Calculated properties

With PBEsol, we obtain for a neutral V_P center in ordered In0.5Al0.5P0.5As0.5 [I2_12_12_1] (32-atom cell, μ_i = μ_i(pure element)) (remark: doubtful) an energy of formation of 3.07 eV. With PBEsol, we obtain for a neutral He interstitial in Rh2CuSi [P4/mmm] (32-atom cell, from the pure elements) an energy of formation of 4.07 eV. Calculations on a neutral Ca_Pb center in CaPtPb2O6 [Cmmm] (30-atom cell, μ_i = μ_i(pure element)) with r²SCAN+SOC (remark: doubtful: it includes the strain energy of another functional's geometry) yield an energy of formation of -3.99 eV. Calculations on a neutral V_S center (next to 3 Cr) in TaCr3S8 [R-3m] (24-atom cell, μ_i = μ_i(pure element)) with AM05 (remark: doubtful: it includes the strain energy of another functional's geometry) yield an energy of formation of 1.10 eV. With PBEsol, we obtain for a neutral Pt vacancy in YPt2Cu2 [I4/mmm] (25-atom cell, from the pure elements) an energy of formation of 1.61 eV. Calculations on a neutral Pd vacancy (4-fold site) in PdAgO2 [C2/m] (24-atom cell, from the pure elements) with SCAN (remark: doubtful: it includes the strain energy of another functional's geometry) yield an energy of formation of 2.53 eV. With PBEsol, we obtain for a neutral V_C center (site 8 of 8) in Ta3Si5C8 [Pm] (32-atom cell, μ_i = μ_i(pure element)) an energy of formation of 0.77 eV. With TM, we obtain for a neutral Hg interstitial in BeCdHg6Se8 [P-42m] (32-atom cell, from the pure elements) (remark: doubtful: it includes the strain energy of another functional's geometry) an energy of formation of 1.40 eV. With MACE-MPA-0 (machine-learned potential), we obtain for a neutral Al_Sb center (next to 4 Ga) in ordered Ga0.8Al0.2Sb [I-4] (30-atom cell, μ_i = μ_i(pure element)) an energy of formation of 1.07 eV. Calculations on a neutral V_In center (site 5 of 7) in In7P3As3Sb [Imm2] (28-atom cell, μ_i = μ_i(pure element)) with r2SCAN yield an energy of formation of 4.38 eV. With LDA, we obtain for a neutral V_In center (site 2 of 3) in ordered In0.375Ga0.5Al0.125As [Amm2] (32-atom cell, μ_i = μ_i(pure element)) (remark: doubtful: it includes the strain energy of another functional's geometry) an energy of formation of 3.30 eV. With PBEsol, we obtain for a neutral V_Al center in Sr3NiAl3Ge2 [P31m] (27-atom cell, μ_i = μ_i(pure element)) an energy of formation of 1.37 eV. Calculations on a neutral Sc vacancy (site 1 of 2) in Sc2In3GaN6 [Pm] (24-atom cell, from the pure elements) with r²SCAN+D3(BJ)-ATM yield an energy of formation of 9.77 eV. Calculations on a neutral V_Sb center in GaGe2Sb [I-42d] (32-atom cell, μ_i = μ_i(pure element)) with HSE06 (remark: doubtful: it includes the strain energy of another functional's geometry) yield an energy of formation of 3.38 eV. With PBEsol, we obtain for a neutral N_i center in VW3CN3 [P3m1] (32-atom cell, μ_i = μ_i(pure element)) an energy of formation of 3.49 eV. Calculations on a neutral C_i center in TiTaRu6 [P4/mmm] (32-atom cell, μ_i = μ_i(pure element)) with N12 (remark: doubtful: it includes the strain energy of another functional's geometry) yield an energy of formation of -1.07 eV.